First-principles data

formula, system, theory, remark, "C 1s BE (vs. E_vac of the adsorbate-free surface, one-point calibration to experiment) [eV]"
OH-terminated m-HfO2(001) (7.6 bridging OH nm⁻²), "C atom (bonded to 2 O, and to O of the surface) of intact adsorbed CO2, at a coverage of 0.95/nm²", PBEsol ΔSCF on r²SCAN+rVV10 geometries, "its lab check passed, but had no case like this; a bond of the surface opens", 294.05
α-cristobalite SiO2(101) with 4.9 single silanols per nm², "C atom (bonded to H, 2 C and Sc; C-C 1.42 Å, C-Sc 2.46 Å; one of 8 alike) of intact adsorbed Sc(MeCp)3, coverage 0.61 per nm²", r²SCAN ΔSCF on r²SCAN+rVV10 geometries, "its lab check passed, but had no case like this; partly dissociated, with a bond stretched by over 18%", 289.15